[HSE06] baddeleyite (ZrO2), Cl_O-V_O complex, charge -2, spin 1/2, on the O site with 4 Zr at a mean 2.21 Å and the O site with 3 Zr at a mean 2.09 Å, about C1 symmetry, nucleus: Zr with 6 O at 2.10 to 2.30 Å, with the most spin (remark: hardly checked against measurements for such a metal; the orbital term is left out, and may be large; the isotropic part lacks core polarization): axial ⁹¹Zr hyperfine coupling b (A∥ = a + 2b) = 6.64 MHz
[transition-state theory on optB88-vdW//r²SCAN+rVV10] amorphous Al2O3 with 7.2 OH per 100 Å² of surface, reaction [C2H3O2]* + MoO2Cl2 → Cl* + [C2H3O2]MoO2Cl* at a full inhibitor layer of acetic acid (bound by AcOH + OH* → C2H3O2* + H2O; 5.4 per nm²), less one molecule per cell,, 1.11 nm² surface unit cell, gas-phase pressure of 10 Pa (remark: not checked against measurements; one patch of a glass that a learned potential made; the product can fall back, so it assumes a further step that takes 1 s; the reference layer relaxed to a lower form; the slab has a lower form; with estimated vibrations): log10 of the net rate per site in s⁻¹, ignoring competing reactions (250 °C) = -12.3, log10 of the net rate per site in s⁻¹, ignoring competing reactions (400 °C) = -12.6, log10 of the net rate per site in s⁻¹, ignoring competing reactions (550 °C) = -12.9
[LC-ωPBE-D3(BJ)/SMD//B3LYP-D4] the aqueous cleavage of the Si-N bond of SiF3-NHSiH3 (a cluster model of silicon nitride) by NH2O⁻, 3 further explicit waters, etchant at 1 mol/L, associative path (remark: this method missed its lab check; the change with temperature is unreliable; ωB97M-V's Si-N barriers are far below those from measured etch rates): log10 of the Eyring rate per bond in s⁻¹ (80 °C, 1 mol/L of etchant) = 6.8
[B2GP-PLYP-D3(BJ)//ωB97X-D3(BJ)] gas-phase dissociative ionization e⁻ + AlMe(NHMe) → AlMe + NHMe⁺ (rearranged) + 2 e⁻ (remark: not checked against measurements): thermochemical threshold energy at 0 K = 8.66 eV